PBE run on SnLa3(100) (I4/mmm, No. 139) finished: surface energy σ = 0.75 J m-2
r²SCAN+rVV10 run on PbSc3B(100) (Pm-3m, No. 221) finished: surface energy σ = 1.55 J m-2
r²SCAN+rVV10 run on RhSbS(211) (P2_13, No. 198) (remark: may be polar) finished: surface energy σ = 1.63 J m-2
PBE run on Re2Hf(0001) (P6_3/mmc, No. 194), same orientation, cut at a different position finished: surface energy σ = 2.99 J m-2
r²SCAN+rVV10 run on BiPdLa(0001) (P6_3/mmc, No. 194) finished: surface energy σ = 1.18 J m-2
PBE run on IrW(100) (P4/mmm, No. 123) finished: surface energy σ = 3.22 J m-2
r²SCAN run on InMg2(11-21) (P-62m, No. 189) finished: surface energy σ = 0.62 J m-2
r²SCAN run on Sn2Ir2Rh3P(001) (I4mm, No. 107) finished: surface energy σ = 0.54 J m-2